DFT results

BaGa4O7 in C2/c, S substituting for O (site 3 of 4), 1 in 14 / GGA-PBEsol / ΔE_sub: 2.18 eV
O₇Sb₂Sr₂ weberite, neutral Sb vacancy defect (Vac_Sb) (site 1 of 2), 44-atom cell, from the pure elements / r²SCAN / defect formation energy: 14.42 eV
ordered Ba₀.₅Ca₁.₅WO₃F₄ in P1 / HSE / calculated bandgap energy: 5.22 eV
ordered Mg₀.₃₇₅Cd₀.₁₂₅Zn₀.₅S in Cm, Cu on the Mg site (Cu_Mg) (site 2 of 3), 1 in 6 / r2SCAN+D3(BJ) (remark: doubtful: the moment doesn't fit the electron count, so bands are partly filled on this k-mesh) / calculated largest Eg near the Fermi energy: 2.494 eV / calculated highest occupied to lowest unoccupied eigenvalue gap: 0.000 eV